Computed values

r2SCAN + one-dimensional multiphonon theory with HSE06 coupling predicts that a silicon substitutional on hafnium in polar orthorhombic hafnia in Pca2_1, #29 (net magnetization 1 μB (q = +1), 0 μB (q = 0)) (remark: from an extrapolated curve; such values missed their lab check badly, and real capture can be far faster) has a direct nonradiative multiphonon hole capture cross section at room temperature, initial charge state 0 of 1.9e-17 cm².